| Compound | System | Method | Remark | Result |
|---|---|---|---|---|
| a free-standing (100) film of 6 cation layers cut from antipolar orthorhombic (Pbca) ZrO2 | indexed on a 10.1 × 5.3 × 5.1 Å cell, with 1 H2O taken up on each face per 27 Å² cell | one-shot HSE06 on r²SCAN+rVV10 orbitals and geometries | this method missed its lab check; sensitive to the arrangement of H; the k-mesh can miss a band edge | ionization energy from the bulk VBM averaged over both surfaces 7.78 eV |
| antipolar o-HfO2 (100) film (Pbca, freestanding, 6 cation layers thick) | indexed with a = 10.0 Å, b = 5.2 Å, c = 5.0 Å, 1 × (O → 2 Cl) per 26 Å² surface cell on each side | HSE06 on r²SCAN+rVV10 geometries | this method missed its lab check; the k-mesh can miss a band edge | ionization energy from the bulk VBM averaged over both surfaces 9.82 eV |
| antipolar o-Hf0.5Zr0.5O2 (100) film (Pbca, freestanding, 6 cation layers thick) | indexing cell 10.0 × 5.2 × 5.1 Å, alternate-plane Hf/Zr order, substitution per face: 1 NH for O per 27 Å² | one-shot HSE06 on r²SCAN+rVV10 orbitals and geometries | not checked against measurements; sensitive to the arrangement of H; the k-mesh can miss a band edge | IP (average of both sides) 6.30 eV; electron affinity E_vac − EC (avg. of both sides) 2.17 eV; calculated band gap Eg (counting any surface states) 4.14 eV |